formula  symmetry  case  functional  surface energy [J/m2]
MoGeSi(110) slab  I4mm, no. 107  film thickness 11.6 Å  GGA-PBE  1.90